At the r2SCAN+rVV10//rev-vdW-DF2 level, solid Ir(C11H18P)(CO) (C11H18P has SMILES CCP(CC)CCc1cc[cH-]c1) (molecular crystal, space group Pna21, 4 formula units per primitive cell, hypothetical packing copied from the Rh analogue) (remark: the same calculation in rev-vdW-DF2 missed its lab check on differences between like compounds) shows an electronic sublimation energy (no vibrational corrections) of 126.2 kJ mol⁻¹ and an approximate solid-to-gas enthalpy change at 298 K (static energy change − 2RT) of 121.2 kJ mol⁻¹. At the rev-vdW-DF2 level, solid Er(C11H20NO2)3 (C11H20NO2 has SMILES COCCN=C(C)C=C([O-])C(C)(C)C) (molecular solid crystallizing in P1̄, primitive cell containing 2 formula units) (remark: this method missed its lab check on differences between like compounds; this functional's sublimation energies depend on the pseudopotentials) shows an electronic sublimation energy (no vibrational corrections) of 186.4 kJ mol⁻¹, an approximate solid-to-gas enthalpy change at 298 K (static energy change − 2RT) of 181.4 kJ mol⁻¹, a static sublimation energy without molecular relaxation of 205.6 kJ mol⁻¹ and an energy change on relaxing an isolated molecule from its crystal geometry of -19.2 kJ mol⁻¹. According to r2SCAN+rVV10//rev-vdW-DF2, the sublimation Zn2(C9H18NO)2(Et)2(s) → Zn2(C9H18NO)2(Et)2(g) (C9H18NO has SMILES CC1(C)CCCC(C)(C)N1[O-]) (molecular solid crystallizing in C2/c, primitive cell containing 2 formula units) (remark: the same calculation in rev-vdW-DF2 missed its lab check on differences between like compounds) has an electronic sublimation energy (no vibrational corrections) of 151.9 kJ mol⁻¹ and an approximate solid-to-gas enthalpy change at 298 K (static energy change − 2RT) of 147.0 kJ mol⁻¹. According to r2SCAN+rVV10//rev-vdW-DF2, solid Co(C12H20P)(acac) (C12H20P has SMILES CC(C)(C)c1ccc(C(C)(C)C)[p-]1) (molecular solid crystallizing in P1̄, primitive cell containing 2 formula units) (remark: the same calculation in rev-vdW-DF2 missed its lab check on differences between like compounds) has an electronic sublimation energy (no vibrational corrections) of 134.3 kJ mol⁻¹ and an approximate solid-to-gas enthalpy change at 298 K (static energy change − 2RT) of 129.3 kJ mol⁻¹. According to PBE0-D4//rev-vdW-DF2, solid Ru(C14H15)(C5Me5) (C14H15 has SMILES Cc1c2c(c(C)[c-]3cccc13)CCC2) (molecular solid crystallizing in P1̄, primitive cell containing 2 formula units) (remark: the same calculation in rev-vdW-DF2 missed its lab check on differences between like compounds) has an electronic sublimation energy (no vibrational corrections) of 116.5 kJ mol⁻¹, an approximate solid-to-gas enthalpy change at 298 K (static energy change − 2RT) of 111.5 kJ mol⁻¹ and a D4 vdW part of the vibrationless sublimation energy of 136.2 kJ mol⁻¹. According to r2SCAN+rVV10//rev-vdW-DF2, solid Ga(acac)(Me)2 (molecular crystal, space group P-1, 2 formula units per primitive cell, hypothetical packing copied from the In analogue) (remark: the same calculation in rev-vdW-DF2 missed its lab check on differences between like compounds) has an electronic sublimation energy (no vibrational corrections) of 85.3 kJ mol⁻¹ and an enthalpy of sublimation at 298 K of 79.5 kJ mol⁻¹. At the PBE0-D4//rev-vdW-DF2 level, solid Ce(C5HMe4)3 (C5HMe4 has SMILES Cc1c(C)c(C)[cH-]c1C) (molecular solid crystallizing in R3̄, primitive cell containing 2 formula units) (remark: the same calculation in rev-vdW-DF2 missed its lab check on differences between like compounds) shows an electronic sublimation energy (no vibrational corrections) of 126.6 kJ mol⁻¹, an enthalpy of sublimation at 298 K of 122.5 kJ mol⁻¹ and a D4 vdW part of the vibrationless sublimation energy of 145.5 kJ mol⁻¹. At the r2SCAN-D4//rev-vdW-DF2 level, solid Ga(C11H13N2O)(Me)2 (C11H13N2O has SMILES CC([O-])=CC(C)=NCc1ccccn1) (molecular crystal, space group Pnma, 4 formula units per primitive cell, hypothetical packing copied from the Al analogue) (remark: the same calculation in rev-vdW-DF2 missed its lab check on differences between like compounds) shows an electronic sublimation energy (no vibrational corrections) of 106.9 kJ mol⁻¹, an approximate solid-to-gas enthalpy change at 298 K (static energy change − 2RT) of 102.0 kJ mol⁻¹ and a D4 vdW part of the vibrationless sublimation energy of 69.8 kJ mol⁻¹. At the r2SCAN-D4//rev-vdW-DF2 level, solid Hf(C5Me5)(C7H15N2)(Me)2 (C7H15N2 has SMILES CCN=C[N-]C(C)(C)C) (ordered model of a disordered molecular solid, space group P21/c, 4 formula units in the primitive cell, assumed isostructural with the zirconium analog) (remark: the same calculation in rev-vdW-DF2 missed its lab check on differences between like compounds) shows an electronic sublimation energy (no vibrational corrections) of 114.0 kJ mol⁻¹, an approximate solid-to-gas enthalpy change at 298 K (static energy change − 2RT) of 109.0 kJ mol⁻¹ and a D4 vdW part of the vibrationless sublimation energy of 77.3 kJ mol⁻¹. At the rev-vdW-DF2 level, solid In(hfac)(Me)2 (type: molecular crystal, space group: I41/a, Z (primitive): 8, model: ordered (actual crystal disordered)) (remark: this method missed its lab check on differences between like compounds; the volume may be wrong, to judge by measurements; a free molecule has an imaginary mode; this functional's sublimation energies depend on the pseudopotentials) shows an electronic sublimation energy (no vibrational corrections) of 89.8 kJ mol⁻¹, an enthalpy of sublimation at 298 K of 83.5 kJ mol⁻¹, a static sublimation energy without molecular relaxation of 100.5 kJ mol⁻¹ and an energy change on relaxing an isolated molecule from its crystal geometry of -10.7 kJ mol⁻¹. According to r2SCAN+rVV10//rev-vdW-DF2, solid Ni(C8H17N4)2 (C8H17N4 has SMILES CN(C)N=CC=N[N-]C(C)(C)C) (molecular solid crystallizing in P1̄, primitive cell containing 2 formula units) (remark: the same calculation in rev-vdW-DF2 missed its lab check on differences between like compounds) has an electronic sublimation energy (no vibrational corrections) of 144.9 kJ mol⁻¹ and an approximate solid-to-gas enthalpy change at 298 K (static energy change − 2RT) of 140.0 kJ mol⁻¹. At the r2SCAN+rVV10//rev-vdW-DF2 level, solid Co(acac)(tfac)2 (crystal of discrete molecules, P212121, 4 f.u. per primitive cell) (remark: the same calculation in rev-vdW-DF2 missed its lab check on differences between like compounds) shows an electronic sublimation energy (no vibrational corrections) of 145.7 kJ mol⁻¹ and an approximate solid-to-gas enthalpy change at 298 K (static energy change − 2RT) of 140.8 kJ mol⁻¹. According to r2SCAN+rVV10//rev-vdW-DF2, solid Al(C8H20N3)H2 (C8H20N3 has SMILES CN(C)CC[N-]CCN(C)C) (molecular crystal, space group Pbcn, 4 formula units per primitive cell) (remark: the same calculation in rev-vdW-DF2 missed its lab check on differences between like compounds) has an electronic sublimation energy (no vibrational corrections) of 92.8 kJ mol⁻¹ and an approximate solid-to-gas enthalpy change at 298 K (static energy change − 2RT) of 87.9 kJ mol⁻¹. According to rev-vdW-DF2, the sublimation 1/2 In2(C2H6NO)2(Me)4(s) → InC4H12NO(g) (C2H6NO has SMILES CN(C)[O-]) (hypothetical P21/c molecular crystal with 2 formula units in the primitive cell, packing taken from the Ga analog) (remark: this method missed its lab check on differences between like compounds; the real compound may be bridged, and far less volatile; this functional's sublimation energies depend on the pseudopotentials) has an electronic sublimation energy (no vibrational corrections) of 125.0 kJ mol⁻¹ and an enthalpy of sublimation at 298 K of 118.6 kJ mol⁻¹. At the r2SCAN+rVV10//rev-vdW-DF2 level, solid Ba(diglyme)(C2H12B2N)2 (C2H12B2N has SMILES [BH3-][N+]([BH3-])(C)C) (molecular crystal, space group Pnma, 4 formula units per primitive cell, hypothetical packing copied from the Ca analogue) (remark: the same calculation in rev-vdW-DF2 missed its lab check on differences between like compounds) shows an electronic sublimation energy (no vibrational corrections) of 145.2 kJ mol⁻¹ and an approximate solid-to-gas enthalpy change at 298 K (static energy change − 2RT) of 140.2 kJ mol⁻¹. According to r2SCAN+rVV10//rev-vdW-DF2, the sublimation 1/2 Ga2(NEt2)2(tBu)2H2(s) → GaC8H20N(g) (molecular solid crystallizing in P21/c, primitive cell containing 2 formula units) (remark: the same calculation in rev-vdW-DF2 missed its lab check on differences between like compounds) has an electronic sublimation energy (no vibrational corrections) of 161.8 kJ mol⁻¹ and an approximate solid-to-gas enthalpy change at 298 K (static energy change − 2RT) of 156.9 kJ mol⁻¹. According to r2SCAN+rVV10//rev-vdW-DF2, the sublimation 1/2 Fe2(C4H14NSi2)4(s) → FeC8H28N2Si4(g) (C4H14NSi2 has SMILES C[SiH](C)[N-][SiH](C)C) (molecular crystal, space group P-1, 1 formula unit per primitive cell) (remark: the same calculation in rev-vdW-DF2 missed its lab check on differences between like compounds; the crystal's bond lengths may be wrong, to judge by measurements) has an electronic sublimation energy (no vibrational corrections) of 187.2 kJ mol⁻¹ and an approximate solid-to-gas enthalpy change at 298 K (static energy change − 2RT) of 182.2 kJ mol⁻¹. According to r2SCAN+rVV10//rev-vdW-DF2, solid C9H21O3Sb (SMILES CC(C)[O][Sb]([O]C(C)C)[O]C(C)C) (molecular crystal, space group Pbca, Z = 8) (remark: the same calculation in rev-vdW-DF2 missed its lab check on differences between like compounds) has an electronic sublimation energy (no vibrational corrections) of 107.8 kJ mol⁻¹ and an approximate solid-to-gas enthalpy change at 298 K (static energy change − 2RT) of 102.9 kJ mol⁻¹. At the r2SCAN+rVV10//rev-vdW-DF2 level, solid Rh(cod)(C5H5) (hypothetical P21/c molecular crystal with 4 formula units in the primitive cell, packing taken from the Co analog) (remark: the same calculation in rev-vdW-DF2 missed its lab check on differences between like compounds) shows an electronic sublimation energy (no vibrational corrections) of 109.2 kJ mol⁻¹ and an enthalpy of sublimation at 298 K of 103.7 kJ mol⁻¹. According to r2SCAN-D4//rev-vdW-DF2, solid Ir(C5H6ClO2)3 (C5H6ClO2 has SMILES CC(=O)C(Cl)=C(C)[O-]) (hypothetical C2/c molecular crystal with 2 formula units in the primitive cell, packing taken from the Fe analog) (remark: the same calculation in rev-vdW-DF2 missed its lab check on differences between like compounds) has an electronic sublimation energy (no vibrational corrections) of 132.3 kJ mol⁻¹, an approximate solid-to-gas enthalpy change at 298 K (static energy change − 2RT) of 127.3 kJ mol⁻¹ and a D4 vdW part of the vibrationless sublimation energy of 93.5 kJ mol⁻¹. At the r2SCAN+rVV10//rev-vdW-DF2 level, solid In2(C4H10N2O2)(iPr)4 (C4H10N2O2 has SMILES CN([O-])CCN(C)[O-]) (hypothetical P1̄ molecular crystal with 2 formula units in the primitive cell, packing taken from the Ga analog) (remark: the same calculation in rev-vdW-DF2 missed its lab check on differences between like compounds; the real compound may be bridged, and far less volatile) shows an electronic sublimation energy (no vibrational corrections) of 138.3 kJ mol⁻¹ and an approximate solid-to-gas enthalpy change at 298 K (static energy change − 2RT) of 133.4 kJ mol⁻¹. At the PBE0-D4//rev-vdW-DF2 level, solid Ti(C5H4Me)2Cl2 (molecular crystal, space group Pnma, 4 formula units per primitive cell, hypothetical packing copied from the Hf analogue) (remark: the same calculation in rev-vdW-DF2 missed its lab check on differences between like compounds) shows an electronic sublimation energy (no vibrational corrections) of 110.5 kJ mol⁻¹, an approximate solid-to-gas enthalpy change at 298 K (static energy change − 2RT) of 105.5 kJ mol⁻¹ and a D4 vdW part of the vibrationless sublimation energy of 101.3 kJ mol⁻¹. At the rev-vdW-DF2 level, solid-phase MoF₆ (orthorhombic molecular crystal, Pnma (No. 62), Z = 4) (remark: this method missed its lab check on differences between like compounds; the volume may be wrong, to judge by measurements; this functional's sublimation energies depend on the pseudopotentials) shows an electronic sublimation energy (no vibrational corrections) of 36.8 kJ mol⁻¹, an enthalpy of sublimation at 298 K of 31.8 kJ mol⁻¹, a static sublimation energy without molecular relaxation of 36.9 kJ mol⁻¹ and an energy change on relaxing an isolated molecule from its crystal geometry of 0.0 kJ mol⁻¹. According to PBE0-D4//rev-vdW-DF2, solid Ga(C11H24NOS)3 (C11H24NOS has SMILES CCN(CC)CC([O-])CSC(C)(C)C) (molecular solid crystallizing in P1̄, primitive cell containing 2 formula units) (remark: the same calculation in rev-vdW-DF2 missed its lab check on differences between like compounds) has an electronic sublimation energy (no vibrational corrections) of 173.3 kJ mol⁻¹, an approximate solid-to-gas enthalpy change at 298 K (static energy change − 2RT) of 168.3 kJ mol⁻¹ and a D4 vdW part of the vibrationless sublimation energy of 200.3 kJ mol⁻¹. According to PBE0-D4//rev-vdW-DF2, the sublimation Zr2(C6H18N4Si)2(NMe2)4(s) → Zr2(C6H18N4Si)2(NMe2)4(g) (C6H18N4Si has SMILES CN(C)[Si]([N-2])(N(C)C)N(C)C) (molecular crystal, space group C2/c, 2 formula units per primitive cell) (remark: the same calculation in rev-vdW-DF2 missed its lab check on differences between like compounds) has an electronic sublimation energy (no vibrational corrections) of 135.7 kJ mol⁻¹, an enthalpy of sublimation at 298 K of 133.4 kJ mol⁻¹ and a D4 vdW part of the vibrationless sublimation energy of 167.4 kJ mol⁻¹. At the r2SCAN+rVV10//rev-vdW-DF2 level, solid Ta(C5H15N2Si)2(C7H7)(NtBu) (C5H15N2Si has SMILES CN(C)[N-][Si](C)(C)C, C7H7 has SMILES [CH2-]c1ccccc1) (molecular solid crystallizing in P21/c, primitive cell containing 4 formula units) (remark: the same calculation in rev-vdW-DF2 missed its lab check on differences between like compounds) shows an electronic sublimation energy (no vibrational corrections) of 150.7 kJ mol⁻¹ and an approximate solid-to-gas enthalpy change at 298 K (static energy change − 2RT) of 145.8 kJ mol⁻¹. At the r2SCAN-D4//rev-vdW-DF2 level, the sublimation 1/2 Al2(mmp)2Cl4(s) → AlC5Cl2H11O2(g) (hypothetical P21/c molecular crystal with 2 formula units in the primitive cell, packing taken from the Ga analog) (remark: the same calculation in rev-vdW-DF2 missed its lab check on differences between like compounds) shows an electronic sublimation energy (no vibrational corrections) of 174.2 kJ mol⁻¹ and an approximate solid-to-gas enthalpy change at 298 K (static energy change − 2RT) of 169.3 kJ mol⁻¹. According to r2SCAN-D4//rev-vdW-DF2, solid-phase Mo(C₆H₆)₂ (molecular crystal, space group Pa-3, 4 formula units per primitive cell, hypothetical packing copied from the Cr analogue) (remark: the same calculation in rev-vdW-DF2 missed its lab check on differences between like compounds; the crystal wasn't fully relaxed) has an electronic sublimation energy (no vibrational corrections) of 90.2 kJ mol⁻¹, an enthalpy of sublimation at 298 K of 85.4 kJ mol⁻¹ and a D4 vdW part of the vibrationless sublimation energy of 58.4 kJ mol⁻¹. At the r2SCAN-D4//rev-vdW-DF2 level, solid Cd(C8H20N2)(hfac)2 (C8H20N2 has SMILES CCN(C)CCN(C)CC) (type: molecular crystal, space group: P21/c, Z (primitive): 4, model: ordered (actual crystal disordered)) (remark: the same calculation in rev-vdW-DF2 missed its lab check on differences between like compounds) shows an electronic sublimation energy (no vibrational corrections) of 129.3 kJ mol⁻¹, an approximate solid-to-gas enthalpy change at 298 K (static energy change − 2RT) of 124.3 kJ mol⁻¹ and a D4 vdW part of the vibrationless sublimation energy of 76.7 kJ mol⁻¹. At the rev-vdW-DF2 level, solid Pb(Me)4 (molecular crystal, space group Pa-3, 8 formula units per primitive cell) (remark: this method missed its lab check on differences between like compounds; the crystal has an imaginary mode; this functional's sublimation energies depend on the pseudopotentials) shows an electronic sublimation energy (no vibrational corrections) of 55.6 kJ mol⁻¹, an enthalpy of sublimation at 298 K of 48.1 kJ mol⁻¹, a static sublimation energy without molecular relaxation of 56.8 kJ mol⁻¹ and an energy change on relaxing an isolated molecule from its crystal geometry of -1.2 kJ mol⁻¹. At the rev-vdW-DF2 level, solid Ga(C5H13N3)H3 (C5H13N3 has SMILES CN(C)C(=N)N(C)C) (molecular solid crystallizing in P21/c, primitive cell containing 4 formula units) (remark: this method missed its lab check on differences between like compounds; this functional's sublimation energies depend on the pseudopotentials) shows an electronic sublimation energy (no vibrational corrections) of 108.7 kJ mol⁻¹, an approximate solid-to-gas enthalpy change at 298 K (static energy change − 2RT) of 103.7 kJ mol⁻¹, a static sublimation energy without molecular relaxation of 116.5 kJ mol⁻¹ and an energy change on relaxing an isolated molecule from its crystal geometry of -7.9 kJ mol⁻¹. At the r2SCAN+rVV10//rev-vdW-DF2 level, the sublimation Al2(OtBu)6(s) → Al2(OtBu)6(g) (molecular crystal, space group P-1, 1 formula unit per primitive cell, hypothetical packing copied from the In analogue, an ordered model of a disordered crystal) (remark: the same calculation in rev-vdW-DF2 missed its lab check on differences between like compounds) shows an electronic sublimation energy (no vibrational corrections) of 138.7 kJ mol⁻¹ and an enthalpy of sublimation at 298 K of 135.6 kJ mol⁻¹.